When the (211) surface of body-centered cubic molybdenum with 8.2 hydrogen atoms per square nanometer randomly deposited and then annealed (mean of 2 samples, 146 Å² surface cell) is calculated with PBEsol + Boltzmann transport (remark: the same calculation in r2SCAN missed its lab check), the diffuseness 1 - p of electron scattering (share of drift momentum lost, 0 if specular) is 0.641, the added resistivity times thickness per surface of a thick film (averaged over current directions) is 7.15 μΩ cm nm, the added resistivity times thickness per surface of a thick film (current along [1-1-1]) is 5.98 μΩ cm nm and the added resistivity times thickness per surface of a thick film (current along [01-1]) is 8.31 μΩ cm nm.

We ran LAK + Boltzmann transport on Si-terminated fluorite-type CoSi2(111) with one Co adatom per surface cell (cut with its top layer 0.77 Å above the next (Co) layer, 147 Å² surface cell) (remark: the same calculation in r2SCAN missed its lab check on pure metals; a lower electronic state was found but not used) and found that its diffuseness 1 - p of electron scattering (share of drift momentum lost, 0 if specular) is 0.624, its added resistivity times thickness per surface of a thick film is 11.89 μΩ cm nm, its diffuse-scattering cross-section per defect is 47.9 Å² and its rise in resistivity times thickness over the clean surface's, scaled to one defect per nm² is 9.13 μΩ cm nm.